| compound | space group | theory | bulk modulus B0 [GPa] |
|---|---|---|---|
| trigonal SnSb4Se5S2 | P-3m1 | r²SCAN+rVV10 | 38 |
| Li3YBi2 | P-3m1 | r²SCAN+rVV10 | 43 |
| cubic La2Y2Rh3 | I213 | r²SCAN | 67 |
| orthorhombic Zr4GaGe7 | Pmm2 | r²SCAN | 117 |
| rhombohedral Mg2ScSbO6 | R3 | r²SCAN | 172 |
| monoclinic MnV2O6 | - | r²SCAN+U | 79 |
| tetragonal GeTe2 | I-42d | r²SCAN+rVV10 | 16 |
| hexagonal CaYIn | P63/mmc | r²SCAN | 45 |